compound  space group  system  functional  remark  result
theta-Al₂O₃  No. 12  point defect F(O), oxygen site having 3 aluminum neighbours, mean distance 1.79 Å, excess of spin-up over spin-down worth 0 μB at charge +1 and 1 μB at charge 0, charge +1 relaxed to a metastable form  r²SCAN  one charge is never the lowest (negative U); such barriers missed their lab check, and real ones can be far lower  hole capture barrier Eb (classical, CCD, initial charge state q = 0) 0.78 eV
AlN  -  point defect Co(Al), spin-polarized, total moment 5 μB at charge state +1 and 4 μB at charge state 0  DD-r2SCAN  such barriers missed their lab check, and real ones can be far lower  hole capture barrier Eb (classical, CCD, initial charge state q = 0) 0.09 eV; activation barrier for capture of a hole at charge 0, Marcus model 0.08 eV
monoclinic HfO2  P21/c  In on Hf's site next to Lu on Hf's site, net spin 0 μB at charge 0 and 1 μB at charge -1  DD-r2SCAN  one charge is never the lowest (negative U); the carrier changes its orbital on the way; one vibration describes it poorly; from an extrapolated curve; such barriers missed their lab check, and real ones can be far lower  classical electron trapping barrier from configuration-coordinate potential energy curves, defect charge 0 before capture 0.01 eV; ΔEb for e⁻ capture (Marcus), initial charge state 0 0.09 eV
3C-SiC  F-43m  Fe on Si's site, net spin 4 μB at charge 0 and 5 μB at charge -1  DD-r2SCAN  from an extrapolated curve; such barriers missed their lab check, and real ones can be far lower  hole capture barrier Eb (classical, CCD, initial charge state q = -1) 0.70 eV